Computed values

compound	system	theory	remark	result
Si-Si oxidation in SiH(SiH3)F-SiH3 (Si cluster model) by aqueous H2O2 + HCl	stepwise oxidation by 1 molar preassociated etchant with 3 added explicit waters	DLPNO-CCSD(T)/CBS//B3LYP-D4 plus ωB97M-V/SMD solvation	this method missed its lab check; in ωB97M-V/SMD it lies below a neighboring minimum, so is no barrier from that side	ΔG‡(TS1) vs. separated reactants (Si–O formation + H transfer, 25 °C) 70.6 kJ/mol
oxidation by H2O2 in water of the Si-C bond of SiF3-CH2SiH3, a molecular model of SiC or SiCO	with 3 extra water molecules treated explicitly, 1 mol L⁻¹ etchant, oxidation via a multistep mechanism	ωB97M-V/SMD//B3LYP-D4	this method missed its lab check; in ωB97M-V/SMD it lies below a neighboring minimum, so is no barrier from that side	ΔG‡(TS1) vs. separated reactants (Si–O formation + H transfer, 25 °C) 45.8 kJ/mol
Si-O hydrolysis step in acidic wet etching of SiO2 (modeled by the SiF3-OSiH3 cluster) with aqueous H3O⁺	plus 2 explicit H2O, etchant conc. 1 M, proceeding associatively	DLPNO-CCSD(T)/CBS//B3LYP-D4 plus ωB97M-V/SMD solvation	this method missed its lab check; the vibrations don't confirm a saddle; probably too high, as the hydronium must stay beside the bond	Gibbs free energy change at 25 °C from the separated reactants to transition state 1 (Si-O bond-forming step) 65.2 kJ/mol
H3O⁺-promoted acid hydrolysis of the Si-Br bond of the halogen-etched Si model cluster Si(SiH3)3-Br in water	plus 2 explicit H2O, etchant conc. 1 M, proceeding associatively	ωB97M-V/SMD//B3LYP-D4	this method missed its lab check; in ωB97M-V/SMD it lies below a neighboring minimum, so is no barrier from that side; probably too high, as the hydronium must stay beside the bond	Gibbs free energy change at 25 °C from the separated reactants to transition state 1 (Si-O bond-forming step) 52.8 kJ/mol
In-Sb bond oxidation in an aqueous medium with Br2 as the oxidizing agent (InSb represented by an InCl2(H2O)-SbH2 cluster)	with 3 extra water molecules treated explicitly, 1 mol L⁻¹ etchant, oxidation via a multistep mechanism	PBE0-D3(BJ)/SMD//B3LYP-D4	this method missed its lab check; no saddle was found, so a constrained structure stands in for it; in ωB97M-V/SMD it lies below a neighboring minimum, so is no barrier from that side; includes the metal's uptake of water; the metal may hold too few waters	Gibbs energy of the first transition state relative to the separated reactants, Sb-Br forms and Br-Br breaks, 25 °C 14.5 kJ/mol
aqueous cleavage of the Ge-Ge bond of Ge(OGeH3)(GeH3)2-GeH3 (a cluster model of germanium under its native oxide) by OH⁻	3 extra explicit H2O, [etchant] = 1 M, direct route, no adduct	ωB97M-V/C-PCM//B3LYP-D4	this method missed its lab check; no saddle was found, so a constrained structure stands in for it	ΔG(TS1) vs. separated reactants (Ge-O forms, Ge-Ge breaks, 25 °C) 70.4 kJ/mol
the aqueous cleavage of the Si-O bond of SiF3-OSi(NH2)3 (a cluster model of silicon oxynitride) by H3PO4	3 further explicit waters, etchant at 1 mol/L, associative path	PBE0-D3(BJ)/SMD//B3LYP-D4	this method missed its lab check; no saddle was found, so a constrained structure stands in for it	Gibbs free energy change at 25 °C from the separated reactants to transition state 1 (Si-O bond-forming step) -4.3 kJ/mol
the aqueous cleavage of the Si-Si bond of SiH3-SiH3 (a cluster model of silicon) by water	4 further explicit waters, in pure water, associative path	PBE0-D3(BJ)/SMD//B3LYP-D4	this method missed its lab check; in ωB97M-V/SMD it lies below a neighboring minimum, so is no barrier from that side	ΔG_TS1 vs. isolated reactants (Si–O bond making plus 2 H transfers, T = 25 °C) 106.1 kJ/mol
aqueous reaction of water with the SiGe model cluster GeH2(SiH3)-OH that breaks the Ge–O bond	in neat water with 3 additional explicit waters, associative route	ωB97M-V/C-PCM//B3LYP-D4	this method missed its lab check; in ωB97M-V/SMD it lies below a neighboring minimum, so is no barrier from that side	ΔG_TS1 vs. isolated reactants (Ge–O bond making plus 2 H transfers, T = 25 °C) 103.9 kJ/mol; G(TS2) − ΣG(isolated reactants) for Ge–O bond breaking with 2 H transfers at 25 °C 103.9 kJ/mol
Ge–Ge bond scission by NH2O⁻ in water for the germanium model cluster Ge(GeH3)3–GeH3	3 extra explicit H2O, [etchant] = 1 M, direct route, no adduct	ωB97M-V/SMD//B3LYP-D4	this method missed its lab check; no saddle was found, so a constrained structure stands in for it	ΔG(TS1) vs. separated reactants (Ge-O forms, Ge-Ge breaks, 25 °C) 87.8 kJ/mol
OH⁻-mediated aqueous cleavage, with N(CH3)4⁺, of the Si-Si bond of SiHF-Si on a cage edge, in a ten-atom silicon cluster model capped with H mimicking a (100) face	3 more waters included explicitly, 1 mol dm⁻³ etchant with its components already associated, proceeds associatively	r²SCAN-D4/SMD//B3LYP-D4	this method missed its lab check; no saddle was found, so a constrained structure stands in for it	ΔG‡(TS1) vs. separated reactants (Si–O formation + H transfer, 25 °C) 28.2 kJ/mol; ΔG(separated reactants → TS2) for Si–Si bond cleavage at 25 °C -12.8 kJ/mol
Ge–Si bond cleavage in Ge(SiH3)3-SiH3 (a cluster model of SiGe) by NH2O⁻ in aqueous solution	3 extra explicit H2O, [etchant] = 1 M, direct route, no adduct	ωB97M-V/SMD//B3LYP-D4	this method missed its lab check; no saddle was found, so a constrained structure stands in for it	relative Gibbs free energy of TS1 (Ge-O bond making, Ge-Si bond breaking, 25 °C, separated reactants = 0) 137.3 kJ/mol
the aqueous cleavage of the Si-O bond of SiF3-OSiH3 (a cluster model of SiO2) by H3PO4	2 further explicit waters, etchant at 1 mol/L, associative path	ωB97M-V/SMD//B3LYP-D4	this method missed its lab check; in ωB97M-V/SMD it lies below a neighboring minimum, so is no barrier from that side	Gibbs free energy change at 25 °C from the separated reactants to transition state 1 (Si-O bond-forming step) 22.6 kJ/mol; TS3 free energy referenced to the free reactants (H transfer, 25 °C) 19.5 kJ/mol
wet-chemical oxidation of the Ge-Ge bond in the germanium model cluster GeH(GeH3)(OH)-GeH3 by aqueous peracetic acid containing HF	stepwise oxidation by 1 molar preassociated etchant with 3 added explicit waters	LC-ωPBE-D3(BJ)/SMD//B3LYP-D4	this method missed its lab check; the vibrations don't confirm a saddle	ΔG‡(TS1) vs. separated reactants (Ge–O formation + H transfer, 25 °C) 38.5 kJ/mol
the aqueous cleavage of the Si-O bond of SiF3-OSiH3 (a cluster model of SiO2) by F⁻	1 further explicit water, etchant at 1 mol/L, associative path	r²SCAN-D4/SMD//B3LYP-D4	this method missed its lab check; no saddle was found, so a constrained structure stands in for it; with so few waters the separated reactants lie too high, so the etchant seems too reactive	ΔG‡(TS1) vs. separated reactants (Si–O formation + H transfer, 25 °C) 24.9 kJ/mol
Si-O bond cleavage of the [Si(OH)3-OAl(OH)3]⁻ cluster (model of Al silicate) by H3PO4 (aq)	plus 3 explicit H2O, etchant conc. 1 M, proceeding associatively	LC-ωPBE-D3(BJ)/SMD//B3LYP-D4	this method missed its lab check; includes the metal's uptake of water; the metal may hold too few waters; forms with a further bridge, which can be much lower, were left out	Gibbs free energy change at 25 °C from the separated reactants to transition state 1 (Si-O bond-forming step) 41.8 kJ/mol; Gibbs free energy of the first intermediate (adduct) relative to the separated reactants at 25 °C 31.0 kJ/mol
aqueous cleavage of the Ge-Si bond of GeH-Si at a corner of a ten-atom cage cut from silicon and capped with H, as on a (111) face, with Si elsewhere (a cluster model of SiGe) by OH⁻	3 extra explicit H2O, [etchant] = 1 M, direct route, no adduct	PBE0-D3(BJ)/SMD//B3LYP-D4	this method missed its lab check	relative Gibbs free energy of TS1 (Ge-O bond making, Ge-Si bond breaking, 25 °C, separated reactants = 0) 120.2 kJ/mol